Calculated properties

Within r²SCAN+rVV10, an AlN(10-10) slab with 3.2 HBr per nm² adsorbed on its originally bare surface (0.93 nm² supercell) is found to have a mean Bader charge before the modification (surface N bonded to 1 H of the added atoms) of -2.42 e, a mean Bader charge after the modification (surface N bonded to 1 H of the added atoms) of -2.08 e, a mean length of the intact back bonds to Al before the modification (surface N bonded to 1 H of the added atoms) of 1.804 Å and a mean length of the intact back bonds to Al after the modification (surface N bonded to 1 H of the added atoms) of 1.888 Å.

Within r²SCAN+rVV10, a-HfO2 (6.7 OH/nm²) with 1.7 HF/nm² adsorbed (1.20 nm² supercell) (remark: a rebuilt layer, which a real surface needn't reach; one patch of a glass that a learned potential made) is found to have a mean Bader charge before the modification (surface O bonded to 1 H of the added atoms) of -1.33 e, a mean Bader charge after the modification (surface O bonded to 1 H of the added atoms) of -1.31 e, a mean length of the intact back bonds to Hf before the modification (surface O bonded to 1 H of the added atoms) of 2.158 Å and a mean length of the intact back bonds to Hf after the modification (surface O bonded to 1 H of the added atoms) of 2.306 Å.

Within r²SCAN+rVV10, O adsorbed on clean Al(111), coverage 10.9 nm⁻² (0.83 nm² supercell) is found to have a mean Bader charge before the modification (surface Al bonded to 2 O of the added atoms) of 0.01 e, a mean Bader charge after the modification (surface Al bonded to 2 O of the added atoms) of 1.38 e, a mean length of the intact back bonds to Al before the modification (surface Al bonded to 2 O of the added atoms) of 2.833 Å and a mean length of the intact back bonds to Al after the modification (surface Al bonded to 2 O of the added atoms) of 2.826 Å.

Within r²SCAN+rVV10, an otherwise bare anatase TiO2(101) slab carrying 0.9 adsorbed HF per nm² (1.16 nm² supercell) is found to have a mean Bader charge before the modification (surface O bonded to 1 H of the added atoms) of -1.04 e, a mean Bader charge after the modification (surface O bonded to 1 H of the added atoms) of -1.23 e, a mean length of the intact back bonds to Ti before the modification (surface O bonded to 1 H of the added atoms) of 1.829 Å and a mean length of the intact back bonds to Ti after the modification (surface O bonded to 1 H of the added atoms) of 2.025 Å.